r2SCAN+rVV10 run on Ca2(CO3)F2 [Pbcn] finished: shear modulus = 39 GPa, Young's modulus = 102 GPa
r2SCAN run on Zr3C2Sb [P63/mmc] finished: shear modulus = 85 GPa, Young's modulus = 217 GPa
r2SCAN run on HfPtZn2 [F-43m, no. 216] finished: shear modulus = 24 GPa, Young's modulus = 67 GPa
r2SCAN run on Li3Au3Sn2 [R3m] finished: shear modulus = 15 GPa, Young's modulus = 42 GPa
r2SCAN run on CsAlO2 [Fd-3m, no. 227] finished: shear modulus = 53 GPa, Young's modulus = 135 GPa
r2SCAN run on hexagonal perovskite Ba5Nb4O15 finished: shear modulus = 63 GPa, Young's modulus = 161 GPa
r2SCAN run on OsSi2 [Cmce] finished: shear modulus = 135 GPa, Young's modulus = 336 GPa
r2SCAN run on VRh2 [Cmcm, no. 63] finished: shear modulus = 108 GPa, Young's modulus = 283 GPa
r2SCAN run on Sc5HfN5 [C2/m, no. 12] finished: shear modulus = 146 GPa, Young's modulus = 350 GPa
r2SCAN run on TiTa3C4 [Pm-3m] finished: shear modulus = 235 GPa, Young's modulus = 568 GPa
r2SCAN+rVV10 run on Sb10Se3 [R-3m, no. 166] finished: shear modulus = 24 GPa, Young's modulus = 60 GPa
r2SCAN+rVV10 run on CaI2·2H2O [C2/m] finished: shear modulus = 6 GPa, Young's modulus = 15 GPa
r2SCAN run on CrIrO4 [Cmmm, no. 65] finished: shear modulus = 114 GPa, Young's modulus = 299 GPa
r2SCAN run on TlLu4N3 [P63/mmc, no. 194] finished: shear modulus = 94 GPa, Young's modulus = 229 GPa
r2SCAN run on GaNbF6 [R-3, no. 148] finished: shear modulus = 3 GPa, Young's modulus = 9 GPa
r2SCAN run on Y2TiSnO7 [Imma, no. 74] finished: shear modulus = 106 GPa, Young's modulus = 269 GPa